Simulation summary

Al<sub>5</sub>N<sub>2</sub>P<sub>3</sub> [Imm2, orthorhombic] / hybrid DFT (HSE06) (remark: without LO-TO splitting) / highest phonon wavenumber at q = 0 (without LO–TO splitting) 723 cm⁻¹
AlNb4 [C2/m] / HSEsol (remark: without LO-TO splitting) / highest phonon wavenumber at q = 0 (without LO–TO splitting) 288 cm⁻¹
Li<sub>3</sub>Cl<sub>2</sub>At [Imm2, orthorhombic] / DFT (r2SCAN) (remark: without LO-TO splitting) / highest phonon wavenumber at q = 0 (without LO–TO splitting) 376 cm⁻¹
YCo<sub>2</sub>NiB [P4/mmm, tetragonal], in the YRh<sub>2</sub>NiB lattice / DFT (PBEsol) (remark: without LO-TO splitting) / highest phonon wavenumber at q = 0 (without LO–TO splitting) 590 cm⁻¹
CsSiS3 [P-1], on the lattice of CsSiSe3 / HISS+SOC (remark: without LO-TO splitting) / highest phonon wavenumber at q = 0 (without LO–TO splitting) 676 cm⁻¹
Ge<sub>3</sub>Si [Pmma, orthorhombic] / PET-MAD-S 1.6 (machine-learned potential) (remark: without LO-TO splitting) / highest phonon wavenumber at q = 0 (without LO–TO splitting) 391 cm⁻¹
ZnAt<sub>2</sub> [P-3m1, trigonal] / rVV10 (remark: without LO-TO splitting) / highest phonon wavenumber at q = 0 (without LO–TO splitting) 134 cm⁻¹
LaYTe2N6 [Amm2] / PET-OMAD-S (machine-learned potential) (remark: without LO-TO splitting) / highest phonon wavenumber at q = 0 (without LO–TO splitting) 741 cm⁻¹
ScZrZn<sub>2</sub> [P4/mmm, tetragonal] / DFT (PBEsol) (remark: without LO-TO splitting) / highest phonon wavenumber at q = 0 (without LO–TO splitting) 213 cm⁻¹
Cd2Zn2S3Te [R3m], -3% biaxial strain in the (0001) plane / DFT (PBEsol) (remark: without LO-TO splitting) / highest phonon wavenumber at q = 0 (without LO–TO splitting) 335 cm⁻¹
Hf<sub>4</sub>C [Pm-3m, cubic] / DFT (PBEsol) (remark: without LO-TO splitting) / highest phonon wavenumber at q = 0 (without LO–TO splitting) 532 cm⁻¹
CuNb<sub>2</sub>S<sub>5</sub>O [P1, triclinic], uniaxial strain ε = +3% along [010] / DFT (r2SCAN) (remark: without LO-TO splitting) / highest phonon wavenumber at q = 0 (without LO–TO splitting) 668 cm⁻¹